DFT results

An isolated sheet of tetragonal stannous oxide (2 ML) was studied in PBE+D3(BJ), where its ionization potential (IP) equals 4.5 eV. Measurements on SnO (P4/nmm) find an ionisation energy of 4.65 eV (film, p-type, measured in air, photoelectron spectroscopy in air).
An isolated sheet of orpiment (diarsenic trisulfide) (P21/c) (2 ML) was studied in rev-vdW-DF2, where its ionization potential (IP) equals 5.9 eV.
a (100)-oriented hafnium dioxide surface (P42/nmc) (thickness t = 5.3 Å) was studied in LAK, where its ionization potential (IP) equals 4.9 eV.
An isolated sheet of Bi1 Sb1 Se2 Te1 (P2/m) (2 ML) was studied in PBEsol+D3(BJ), where its ionization potential (IP) equals 5.3 eV.
a (010)-oriented Cd2 Mg1 S3 surface (Imm2) (thickness t = 12.2 Å) was studied in r²SCAN, where its ionization potential (IP) equals 6.5 eV.
The (11-20) surface of ScAlO3 (R3c) (10.1 Å film) was studied in r²SCAN, where its ionization potential (IP) equals 6.9 eV.
Within GGA-PBEsol, a sheet of Bi2Te3 is found to have an ionization potential (IP) of 5.4 eV.
a (11-20)-oriented ordered Cd0.5Zn0.5S surface (P3m1) (thickness t = 7.9 Å) was studied in HSE06@PBE, where its ionization potential (IP) equals 6.9 eV.
a (010)-oriented Cd1 Hg2 Se6 Zn3 surface (Cm) (thickness t = 12.7 Å) was studied in HSE06@PBE, where its ionization potential (IP) equals 6.2 eV.
a (110)-oriented cubic indium(III) phosphide surface (F-43m) (thickness t = 8.3 Å) was studied in GGA-PBEsol, where its ionization potential (IP) equals 5.2 eV. In experiments on it, the ionisation energy is 5.69 eV (zincblende, (110) face, 300 K, photoemission).
Within HSE, a neutral Mo-site vacancy (VMo) (next to 3 S and 3 Te) in a sheet of Mo3 S4 Te2 (27 atoms per supercell) (remark: doubtful) is found to have an ionization potential (IP) of 4.7 eV.
Within optB86b-vdW, a (11-20)-oriented Cd1 Sn1 Te2 surface (R-3m) (thickness t = 8.9 Å) is found to have an ionization potential (IP) of 4.8 eV.
The (110) surface of zinc-blende CdTe (F-43m) (6.8 Å film) was studied in HSE06@PBE, where its ionization potential (IP) equals 5.6 eV. In experiments on it, the ionisation energy is 5.78 eV ((110) face, photothreshold).
An isolated sheet of ordered Mg0.5Cd0.5I2 was studied in GGA-PBEsol, where its ionization potential (IP) equals 6.3 eV.
Within rVV10, a (010)-oriented ordered Si0.5Ge0.5 surface (Pmm2) (5.9 Å thick hydrogen-passivated film) is found to have an ionization potential (IP) of 4.9 eV.
The (100) surface of SnPb3Se2Te2 (C2/m) (21.6 Å film) was studied in vdW-DF-C09, where its ionization potential (IP) equals 3.9 eV.